TaIr₃Al₂ (P4/mmm, No. 123) by r²SCAN -> (ρλ)_c 13.69 10⁻¹⁶ Ω m²
La₂RhCuC (P4/mmm, No. 123), constrained to the La₂RhAuC lattice by PBEsol -> (ρλ)_c 15.94 10⁻¹⁶ Ω m²
WTiPd₄ (P4/mmm, No. 123) by r²SCAN -> (ρλ)_c 19.67 10⁻¹⁶ Ω m²
SrScPt₂Ga₂ (P-3m1, No. 164) by r²SCAN -> (ρλ)_c 32.18 10⁻¹⁶ Ω m²
CuNiP (P4/nmm, No. 129) by r²SCAN -> (ρλ)_c 9.137 10⁻¹⁶ Ω m²
RhIn (P6₃/mmc, No. 194), constrained to the PdIn lattice by PBEsol -> (ρλ)_c 16.82 10⁻¹⁶ Ω m²
Ba₄SnP (P4/mmm, No. 123) by r²SCAN -> (ρλ)_c 42.01 10⁻¹⁶ Ω m²
Ru2Al3 (I4/mmm) by PBEsol -> (ρλ)_c 30.63 10⁻¹⁶ Ω m²
BaMgZn (P4/nmm, No. 129) by PBEsol -> (ρλ)_c 60.46 10⁻¹⁶ Ω m², Hill-averaged Poisson ratio 0.310, vL (polycrystal) 2.768 km/s, speed of sound (shear waves, polycrystal) 1.452 km/s, Debye temperature (elastic) 155.7 K
NbMoRu (P4/nmm, No. 129) by r²SCAN -> (ρλ)_c 14.09 10⁻¹⁶ Ω m²
Y2HfC3 (I4/mmm) by r²SCAN -> (ρλ)_c 9.476 10⁻¹⁶ Ω m²
W₃N₂ (R-3m, No. 166) by PBEsol -> (ρλ)_c 35.28 10⁻¹⁶ Ω m²
Al₂B (P-3m1, No. 164) by r²SCAN -> (ρλ)_c 8.105 10⁻¹⁶ Ω m²
BaLa3Pd (I4mm) by r²SCAN -> (ρλ)_c 22.50 10⁻¹⁶ Ω m²
TaGaAl2 (I4/mmm) by r²SCAN -> (ρλ)_c 63.84 10⁻¹⁶ Ω m²
VW (P-3m1), 3 + 3 superlattice by r²SCAN -> (ρλ)_c 7.570 10⁻¹⁶ Ω m²